{"compound": "Hf", "space_group": "P63/mmc", "system": "Be migration by the interstitial mechanism", "method": "r2SCAN", "remark": "not checked against measurements", "solution energy at the highest saddle (against bulk Be) [eV]": 2.65}
{"compound": "isolated SnO2(001) slab of 6 cation planes built from the α-PbO2-like Pbcn phase", "system": "hkl for a 4.7 × 5.7 × 5.2 Å cell, 2×1 in-plane cell, +3 HF per face per 54 Å²", "method": "one-shot HSE06 on r2SCAN+rVV10 orbitals and geometries", "remark": "not checked against measurements", "surface energy (mean of both faces, relative to the crystal and free HF at 0 K) [J/m2]": -0.1, "energy relative to the bulk rutile (P42/mnm) phase and free HF at 0 K [meV per cation]": 34.3, "energy of the crystal that it was cut from relative to the bulk rutile (P42/mnm) phase [meV per cation]": 59.5, "energy change from the bare film (per HF taken up, negative if favorable) [eV]": -1.852}